Computed values

Crystal & Space group & System & Theory & Remark & Result \\
\hline
Y silicate Y-O scission by HF2⁻ (Y(OH)2(H2O)-OSi(OH)3 cluster, aqueous phase) & - & 3 additional explicit H₂O, etchant at 1 mol L⁻¹, path starting with binding of the new group at the metal center & ωB97M-V/SMD//B3LYP-D4 & this method missed its lab check; includes the metal's uptake of water; the metal may hold too few waters; forms with a further bridge, which can be much lower, were left out & free energy of the pre-reaction complex with respect to the isolated reactants at 25 °C -70.3 kJ mol⁻¹; relative Gibbs energy of TS1 (Y-F formation, 25 °C, separated reactants taken as zero) -65.5 kJ mol⁻¹; G_rel of the 1st intermediate (intact bond, new metal-bound group other than H2O, T = 25 °C, referenced to separated reactants) -94.8 kJ mol⁻¹; G(TS2) − ΣG(isolated reactants) for the Y–F bond-forming step at 25 °C -70.7 kJ mol⁻¹; relative Gibbs energy ΔG of INT2 (bond uncleaved, incoming non-water group bound to the metal, 25 °C, separated reactants as zero) -111.7 kJ mol⁻¹; TS3 Gibbs energy vs. free reactants (2 H transfers, 25 °C) -87.2 kJ mol⁻¹ \\
AlMe2(OiPr) adsorbed on bare Ni(111) & - & molecular adsorbate, areal density 1.20 nm⁻² & rev-vdW-DF2 & at best metastable, as a reacted form is lower in r2SCAN+rVV10 & shortest interfacial Al-Ni bond, adsorbate Al to substrate Ni 2.34 angstrom \\
tetragonal ZrO2 & P42/nmc, No. 137 & Pt replacing Zr & r2SCAN & the spin is unsure & unpaired-spin count for q = +5 3; unpaired-spin count for q = +4 2; unpaired-spin count for q = +3 1; unpaired-spin count for q = +1 1; unpaired-spin count for q = 0 0.0; unpaired-spin count for q = -2 0.0 \\
CCHC* → CHC* + C* on Ir(211) & - & - & harmonic transition-state theory on r²SCAN+rVV10//rev-vdW-DF2 & the same calculation in rev-vdW-DF2 missed its lab check on barriers & log10 of the forward rate coefficient in s⁻¹ at 200 °C -0.1; log10 of the forward rate coefficient in s⁻¹ at 300 °C 2.2; log10 of the forward rate coefficient in s⁻¹ at 400 °C 3.9; 300 °C reverse rate constant per site at unit coverages, log10(k/s⁻¹) -3.0 \\
interface-adjacent H interstitial in the Al2O3/Al0.25Ga0.75N(0001) heterostructure & - & 2.4 Å from interface 1 into the amorphous Al2O3 layer, Ga-polar Al0.25Ga0.75N(0001) in contact with a-Al2O3, +1 charge state bonded to 1 O, -1 charge state bonded to 3 Al & r2SCAN & one site in one model; a metastable level in HSE06; the same calculation in HSE06 missed its lab check & E(0/-1) − EV, with EV of Al0.25Ga0.75N 0.90 eV \\
4H-SiC & P63mc & Pt on Si's site, on the hexagonal site of Si, net spin 3 μB at charge -1 and 2 μB at charge -2 & DD-r²SCAN & such values missed their lab check & emission FWHM at 0 K for hole capture in charge state -2 0.33 eV \\
gas-phase dissociative ionization e⁻ + GeMe3(NEtMe) → GeMe2(NEtMe) + CH3⁺ + 2 e⁻ & - & - & ωB97M-V//ωB97X-D3(BJ) & not checked against measurements & thermochemical threshold Eth(0 K) 13.02 eV \\
imidazole adsorbed on Si(100)-(2×1), with one H on each dimer atom & - & molecular adsorbate, areal density 0.85 nm⁻² & r²SCAN+rVV10 & - & closest-contact distance between adsorbate H and surface H atoms not bonded to each other 2.05 angstrom \\